M-phase (P21/c) HfO2 (011) film with 8 layers of metal ions and vacuum on both sides, with 3 × (O replaced by NH) on each face per 37 Å² cell by one-shot HSE06 on r2SCAN+rVV10 orbitals and geometries (remark: not checked against measurements; sensitive to the arrangement of H) => change in ionisation energy from the bare film (from the bulk band edge, mean of both faces) -0.76 eV
aqueous cleavage of the Sn-O bond of Sn(CH3)(OH)2-OSn(OH)2CH3 (a cluster model of a tin-oxo resist) by HO2⁻ (keeping its O-O bond), 3 further explicit waters, etchant at 1 mol/L, a path on which the metal first binds the new group by ωB97M-V/SMD//B3LYP-D4 (remark: this method missed its lab check; rough, as its top isn't a saddle; the metal has fewer neighbors than in many solids, so may react far more easily than its film; the metal may hold too few waters; ωB97M-V's barriers on metals are below measured ones; forms with a further bridge, which can be much lower, were left out) => gas-phase electronic part of the Gibbs energy barrier at 25 °C 57.9 kJ/mol, continuum solvation part of the Gibbs energy barrier at 25 °C -15.3 kJ/mol, zero-point part of the Gibbs energy barrier at 25 °C -4.5 kJ/mol, thermal enthalpy part of the Gibbs energy barrier at 25 °C -0.7 kJ/mol, entropic (-TΔS) part of the Gibbs energy barrier at 25 °C -0.4 kJ/mol
MoSi2 film grown by thermal ALD from successive MoF6, SiH4 and H2 exposures, in that order, on Si-terminated tetragonal-phase MoSi2(112), doses: 10 Pa for 2 s then 100 Pa for 10 s then 100 Pa for 10 s, with 5 s purges by a mean-field microkinetic model on rev-vdW-DF2 (worse than guessing on published processes) (remark: this model missed its lab check; some by-products' volatility is assumed; saturation is unsure, as dense layers rebuild the surface; self-limited growth; the amount may depend on the film's assumed reach) => net Mo growth per cycle (300 °C) 2.6 atoms/nm², net Si growth per cycle (300 °C) 5.3 atoms/nm², net Mo growth per cycle (400 °C) 4.3 atoms/nm², net Si growth per cycle (400 °C) 8.7 atoms/nm²
CH3C(CH2)NH adsorbed on the Ni/Si-terminated NiSi(111) surface by optB88-vdW//rev-vdW-DF2 (remark: the same calculation in rev-vdW-DF2 missed its lab check) => formation energy (against CH4(g), NH3(g) and H2(g)) 1.16 eV
O at the Σ9 (114)[1-10] symmetric tilt grain boundary in fcc Rh, most stable interstitial site, one solute atom per 1.23 nm² by DFT-r2SCAN (remark: this method missed its lab check) => segregation energy from an interstitial site in bulk Rh (negative if bound) -1.24 eV
H-terminated Si(100)-(2×1), one H per dimer atom, etch step (*Si)2(*SiH)SiH + H(g) → (*Si)(*SiH)SiH2 + *Si• (H• breaking the Si-Si back bond), 1.18 nm² cell by HSE06-D3(BJ)//r2SCAN+rVV10 with a CCSD(T) cluster correction (remark: not checked against measurements) => reaction energy (from the separated reactants to the product) -0.91 eV
reaction MoO2Cl2(g) + 2 NH3(g) → Mo(s) + N2(g) + 2 HCl(g) + 2 H2O(g) by ωB97M-V with measured sublimation enthalpies (remark: this method missed its lab check) => reaction enthalpy at 298 K -0.04 eV
polar orthorhombic ZrO2 (space group Pca2₁), (101) film at +2% biaxial strain by r2SCAN+rVV10 => density 5.901 g/cm³, effective polar phonon frequency 285 cm-1
atomic Ru adsorbed on Al-terminated RuAl(100) precovered with 7.4 Al per nm², 1.07 nm² cell by rev-vdW-DF2 => net Bader charge on the adsorbate -2.85 e, work function change on adsorption 0.05 eV, highest harmonic wavenumber of the adsorbate 177 cm-1
reaction Ti(N(CH3)2)2Cl* + AlH(CH3)2Cl* → TiH(N(CH3)2)2Cl* + Al(CH3)2Cl* on Al-terminated Al3Ti(110) by harmonic transition-state theory on r2SCAN+rVV10//rev-vdW-DF2 (remark: the same calculation in rev-vdW-DF2 missed its lab check on barriers; only an estimate, as no saddle converged) => log10 of the forward rate constant in s⁻¹ (200 °C, per site at unit coverages) 7.6, log10 of the forward rate constant in s⁻¹ (300 °C, per site at unit coverages) 8.4, log10 of the forward rate constant in s⁻¹ (400 °C, per site at unit coverages) 9.0
RuSi (Pm-3m), free-standing 0.55 nm diameter [110] nanowire, 8 atoms per repeat, as Ru4Si4, 300 K, current along the wire by DFT-r2SCAN (remark: not checked against measurements; magnetic here, unlike the bulk, perhaps spuriously) => ballistic conductance (Fermi level shifted by -0.2 eV) 3.75 G₀, ballistic conductance (Fermi level shifted by -0.1 eV) 3.17 G₀, ballistic conductance (Fermi level shifted by +0.1 eV) 2.12 G₀, ballistic conductance (Fermi level shifted by +0.2 eV) 3.48 G₀
polar orthorhombic (Pca21) HfO2 with C on 6.25% of the cation sites, stress-free, one quasi-random Hf30C2O64 cell, uniform polarization reversal with oxygen crossing the cation planes, through Pbcm by HSE06 on r2SCAN+rVV10 geometries (remark: not checked against measurements) => switching barrier 285.8 meV per formula unit
wurtzite gallium(III) nitride (P63mc), B_Ga–Mg_Ga, charge -1, atom: B with 4 N at 1.59 to 1.70 Å, part of the defect by PBEsol ΔSCF on r2SCAN geometries (remark: such values missed their lab check, which had only other elements) => core-level B 1s binding-energy shift (relative to B on Ga's site at charge 0) -0.50 eV
amorphous InGaZnO_x (In/Ga/Zn molar ratio 4/1/1), In atom (bonded to 4 O at 2.03 to 2.08 Å), defect-free, quenched sample 1 by r2SCAN with semicore states (remark: such values missed their lab check, which had only other elements; a learned potential made the glass) => quadrupole coupling C_Q of ¹¹⁵In 141 MHz
gas-phase reaction SnCl3(hfac) → SnCl3 + hfac, hfac: hexafluoroacetylacetonato by a collision-limit estimate on ωB97M-V//PBE0-D3(BJ) (remark: not checked against measurements) => log10 of an upper bound on the high-pressure rate constant in s⁻¹ (200 °C) -11.7, log10 of an upper bound on the high-pressure rate constant in s⁻¹ (300 °C) -6.0, log10 of an upper bound on the high-pressure rate constant in s⁻¹ (400 °C) -2.0
wurtzite-type Al0.75Sc0.25N with yttrium substituted on 8.33% of the cation sites, (0001) film at +2% biaxial strain, one quasi-random Al32Sc12Y4N48 cell by DFT-r2SCAN (remark: the same calculation in r2SCAN+rVV10 missed its lab check) => electromechanical coupling kt² 24.4 %
reaction 16 TiAl(s) + TiCpCl3(g) → 8 TiAl2(s) + 3/2 TiCl2(s) + 5/2 TiH2(s) + 5 TiC(s) by rev-vdW-DF2 (remark: this method missed its lab check, putting depositions too far uphill) => electronic reaction energy -11.96 eV, reaction free energy with each gas at 1 bar (200 °C) -10.65 eV, reaction free energy with each gas at 1 bar (300 °C) -10.29 eV, reaction free energy with each gas at 1 bar (400 °C) -9.93 eV
hafnon (hafnium orthosilicate), Vac_Hf center, net spin 1 μB at charge -3 and 0 μB at charge -4 by HISS (remark: one charge is never the lowest (negative U); such values missed their lab check) => emission width at 0 K (electron capture at charge -3) 0.67 eV
alpha-quartz silicon dioxide (P3221), C_Si–Ge_Si, charge +1, spin 1/2, about C1 symmetry, nucleus: Ge with 4 O at 1.71 to 1.82 Å, part of the defect, 4.14 Å from the atom with the most spin by DFT-HSE06 (remark: the isotropic part lacks core polarization) => principal ⁷³Ge hyperfine value (smallest in size) 0.02 MHz, principal ⁷³Ge hyperfine value (middle in size) 0.12 MHz, principal ⁷³Ge hyperfine value (largest in size) 0.12 MHz
transfer of one hydrogen atom from adsorbed Mo(OH)N to the Mo/N-terminated β-Mo2N(001) surface to leave adsorbed MoON by harmonic transition-state theory on rev-vdW-DF2 (remark: this method missed its lab check on barriers) => log10 of the forward rate constant in s⁻¹ (200 °C) 1.9, log10 of the forward rate constant in s⁻¹ (300 °C) 3.8, log10 of the forward rate constant in s⁻¹ (400 °C) 5.2, log10 of the backward rate constant in s⁻¹ (300 °C, per site at unit coverages) 0.8
alpha-aluminum oxide (R-3c), Ga_Al–O_i, charge -2, atom: O with 4 Al at 1.87 to 1.92 Å and 4 O at 2.14 to 2.43 Å, part of the defect by DFT-r2SCAN => Bader charge of O (ground state) -1.66 e, change in the Bader charge of O (from the perfect crystal) 0.02 e
Si-terminated NiSi2(111) with an adlayer of SiF, 1.15 nm² cell by r2SCAN+rVV10//rev-vdW-DF2 (remark: not checked against measurements; lies above a mixture of thinner and denser layers in rev-vdW-DF2) => mean formation energy per adsorbate (2.6 per nm², against HF(g), SiH4(g) and H2(g)) -1.42 eV
zinc-blende Si0.5Ge0.5 (F-43m), Rh_Si center, an ordered alloy, net spin 1 μB at charge 0 and 0 μB at charge -1 by HISS (remark: the same atoms are lower as another defect; such values missed their lab check) => vertical emission energy if radiative (electron capture at charge 0) 0.22 eV, vertical photoionization energy (electron release from charge -1) 0.63 eV, vertical emission energy if radiative (hole capture at charge -1) 0.72 eV, vertical photoionization energy (hole release from charge 0) 1.13 eV
a-InGaZnO4 cooled at a rate of 270 × 10¹² K/s, Ga atom (bonded to 4 O; 3.66 Å from the defect) at interstitial H (charge -1; as H on metal; nearest metals Zn at 1.7 Å, In at 2.0 Å, Zn at 2.1 Å, Ga at 2.7 Å and Ga at 3.4 Å) by LAK on r2SCAN geometries (remark: such values missed their lab check; a learned potential made the glass; usually not the lowest form at this charge) => quadrupole coupling C_Q of ⁷¹Ga -17.2 MHz
polar orthorhombic (Pca21) ZrO2 with Ca on 3.12% of the cation sites and compensating vacancies on 1.56% of the O sites, clamped to the polar phase's (001) plane at -3% biaxial strain, in its own lowest orientation, one quasi-random Zr31CaO63 cell by HSE06 on r2SCAN+rVV10 geometries (remark: not checked against measurements) => calculated band gap (counting any defect levels) 5.1 eV
amorphous InGaZnO_x (In/Ga/Zn molar ratio 1/2/1), O atom (bonded to 2 In, 1 Ga and 1 Zn at 1.84 to 2.47 Å), defect-free, quenched sample 3 by LAK on r2SCAN geometries (remark: such values missed their lab check; a learned potential made the glass; the sign means little, as η is near 1) => quadrupole coupling C_Q of ¹⁷O -2.73 MHz
cubic iridium (Fm-3m), one chlorine atom captured by a single vacancy, vacancies in equilibrium, under 1 bar each of HCl and H2, if no compound forms by DFT-r2SCAN (remark: not checked against measurements) => log10 of the solubility in Cl atoms per host atom (100 °C) -76.5, log10 of the solubility in Cl atoms per host atom (400 °C) -44.1, log10 of the solubility in Cl atoms per host atom (800 °C) -29.0
zinc-blende InP (F-43m), Sc on In's site by r2SCAN+rVV10 => Bader charge of the Sc atom (defect charge 0) 1.73 e
near-interfacial H_i defect in an a-SiO2/a-InGaZnO4 stack, 0.3 Å into the amorphous SiO2 from interface 2, bonded to 1 O at charge +1, bonded to 1 In + 1 Zn at charge -1 by DFT-r2SCAN (remark: one site in one model; shallow levels aren't counted; its depth differs with its charge) => stable charge across the gap of amorphous InGaZnO4 1 e
Sc3RhC4 (C2/m), r2SCAN structure, axes c < a < b by r2SCAN + Boltzmann transport with a constant mean free path (remark: not checked against measurements) => transverse orbital magnetoresistance Δρ/ρ (averaged over three axes, with field times mean free path at 100 T nm) 3.8 %, transverse orbital magnetoresistance Δρ/ρ (averaged over three axes, with field times mean free path at 1000 T nm) 74 %, longitudinal orbital magnetoresistance Δρ/ρ (averaged over three axes, with field times mean free path at 100 T nm) 1.5 %, longitudinal orbital magnetoresistance Δρ/ρ (averaged over three axes, with field times mean free path at 1000 T nm) 19 %
bare C54-TiSi2(001), bis(tert-butylimido)bis(dimethylamido)molybdenum adsorbed, 1.57 nm² cell, gas at 10 Pa by transition-state theory on r2SCAN+rVV10 (remark: not checked against measurements; includes a rearrangement of the surface; the adsorbed molecule has a nearly broken bond; the slab has a lower form) => log10 of the equilibrium fractional coverage by the intact molecule, ignoring reactions (250 °C) 0.0
Pca2_1 Hf0.5Zr0.5O2 (100) slab in vacuum (3 cation layers), polar axis c, Hf and Zr in alternate planes, bare, faces named by its polarization as cut by r2SCAN on r2SCAN+rVV10 geometries (remark: not checked against measurements; the film left that phase as it relaxed, and what it became depends on the search) => excess energy per surface area (mean of both faces, relative to the crystal) 1.490 J/m², energy relative to the bulk monoclinic (P21/c) phase 845.3 meV per cation, vacuum level at the polarization's positive face minus that at its negative face 0.00 eV